Computed values

crystal	case	theory	remark	result
OH-terminated α-cristobalite SiO$_{2}$(101), 4.9 single SiOH/nm²	reaction O-AlMe2* + H → O-AlMe(CH2)* + H2 (hydrogen abstraction by a radical; following O-H* + AlMe3 → O-AlMe2* + CH4; the grafted Al is bonded to one O and one OH of the surface), surface supercell of 1.63 nm²	r²SCAN+rVV10	not checked against measurements	activation barrier from the adsorbed state 0.19 eV; TS energy vs. separated reactants 0.10 eV; reverse activation energy from the adsorbed products 0.44 eV; energetic span of the reaction path, desorption included (largest rise from any state to a later one) 0.19 eV
dimerized Si(100)-(2×1) with one terminal Si-F bond per dimer atom	etch step (*Si)2(*SiF)SiF + HF(g) → (*Si)(*SiF)SiF2 + *SiH (HF breaking the Si-Si back bond; doped with As; As in place of a subsurface Si, two bonds from the site), in-plane cell area of 1.18 nm²	HSE06-D3(BJ)//r²SCAN+rVV10	r2SCAN+rVV10 missed its lab check on barriers; a state is metallic, and so sensitive to the k-mesh; for very heavy doping, and the dopant's effect is uncertain by about 0.1 eV; its electronic state is in doubt	energy barrier from the adsorbed reactants to the transition state 1.76 eV; E$_{TS}$ (relative to separated reactants) 1.42 eV; energy barrier for the reverse reaction 1.93 eV